DFT results

At the HSE06 level, the (101) facet of Ti2VGe2 (titanium vanadium germanide) (P4/mbm, tetragonal) (7.7 Å thick) shows a density of states N(E) averaged over approximately EF ± 0.2 eV of 0.415 states/eV per atom. At the N12 level, the (11-20) facet of Co3Cu2Al2 intermetallic (R3m, rhombohedral) (6.5 Å thick) shows a WF of 4.1 eV. According to r2SCAN, neutral antisite Se on the Te sublattice in Hg3SSeTe (Imm2, orthorhombic) (30-atom supercell, referenced to the pure elements) has an energy of formation of -0.2 eV. According to PET-MAD-S 1.6 (machine-learned potential), In4GeS3(100) surface (I4/mmm, tetragonal) (8.4 Å thick) has a surface formation energy of 0.3 J/m2. At the r2SCAN level, a substitutional Y impurity at the Ca site (18-fold site) in Ca3Mg7In4 intermetallic (P-1, triclinic) (1-in-6 replacement) shows a density of states N(E) averaged over approximately EF ± 0.4 eV of 0.429 states/eV per atom. At the SevenNet-0 (machine-learned potential) level, Nb2VNi intermetallic (Ama2, orthorhombic) shows a cell volume per atom of 15 A^3/atom. At the mBEEF level, the (110) facet of Pt5Al intermetallic (P4/mmm, tetragonal) (7.9 Å thick) (remark: doubtful) shows a density of states N(E) averaged over approximately EF ± 0.2 eV of 0.914 states/eV per atom. According to PBEsol, Sn2AgAu3In2Bi2 (P3m1) has a density of states N(E) averaged over approximately EF ± 0.4 eV of 0.420 states/eV per atom. At the PBEsol level, the (11-20) surface of Fe2Ni5 (R-3m) (3.7 Å film) shows a density of states N(E) averaged over approximately EF ± 0.2 eV of 1.355 states/eV per atom, a spin polarization near EF of -76.26 % and a maximum spin magnetic moment on a single atom of 2.912 μ_B. According to v2-sregTM, CaIr2SiGe(100) surface (I4mm, tetragonal) (6.2 Å thick) has a WF of 4.4 eV. According to r2SCAN+SOC, the (100) facet of MgTaGe (magnesium tantalum germanide) (P4/nmm, tetragonal) (11.9 Å thick) has a surface formation energy of 1.8 J/m2. According to PET-OMat-S (machine-learned potential), Cu5Pd3Sn3 intermetallic (Cm, monoclinic) has an elastic-constant Debye temperature TD of 219.5 K. According to AM05, Ni2CuZn5 intermetallic (I4/mmm, tetragonal) has a density of states N(E) averaged over approximately EF ± 0.4 eV of 0.407 states/eV per atom. At the HSE06 level, YRuCo2Ga4 intermetallic (R-3m, rhombohedral) shows a density of states N(E) averaged over approximately EF ± 0.2 eV of 0.291 states/eV per atom. According to PBEsol+DMFT, a neutral Ni vacancy defect (site 2 of 3) in Y2Ni4AuAs3 (yttrium nickel gold arsenide) (P-4m2, tetragonal) (30-atom simulation cell) has a largest persistent d-electron local moment in the paramagnet of 0.075 μ_B and a largest unscreened (instantaneous) d-shell local moment of 0.990 μ_B. At the HSE06 level, SrLaScSnO6 (R3, rhombohedral) (remark: doubtful: the cell and its end members may not have kept one structure) shows an alloy formation enthalpy from the R3 parent compounds SrLa2SnO6 and SrSc2SnO6 of -82.76 meV/atom. According to r2SCAN, Mg2GeSe4 (I-42m, tetragonal) has a cell volume per atom of 28 A^3/atom. At the HISS level, FeSO4(100) surface (Pmn2_1, orthorhombic) (11.9 Å thick) (remark: not the ground state) shows a total magnetic moment per atom of 0.7 μ_B/atom. At the r2SCAN level, HfFeNiSi2 (hafnium iron nickel silicide) (I-4m2, tetragonal) shows a C33 of 354.4 GPa, a C44 of 118.5 GPa, a Poisson's ratio (Hill) of 0.260, a vL (polycrystal) of 6.349 km/s, a polycrystalline shear wave velocity of 3.619 km/s and an elastic-constant Debye temperature TD of 505.9 K. At the r2SCAN level, KAgSe (potassium silver selenide) (P4/nmm, tetragonal) shows a K0 of 32 GPa. According to PBEsol, a (001)-cut slab of Ti2MoGe2Si4 (thickness: approx. 13 Å, indexing: ordered cell, substitution: Ni for outermost Si) has a WF of 4.4 eV. According to r2SCAN+SOC, Mg3HfAu4 (P4/mmm) has a density of states N(E) averaged over approximately EF ± 0.2 eV of 0.428 states/eV per atom. At the r2SCAN level, Al substituting for Zn in CaZnF5 (C2/c) (1 in 4) shows a density of states N(E) averaged over approximately EF ± 0.4 eV of 0.544 states/eV per atom. At the PBEsol level, ScTiGe4 (scandium titanium germanide) (Amm2, orthorhombic) shows a density of states N(E) averaged over approximately EF ± 0.2 eV of 0.326 states/eV per atom, a shear modulus (VRH average) of 74.87 GPa, a VRH Young's modulus of 180.7 GPa, a Poisson's ratio (Hill) of 0.207, a vL (polycrystal) of 5.644 km/s and a polycrystalline shear wave velocity of 3.431 km/s.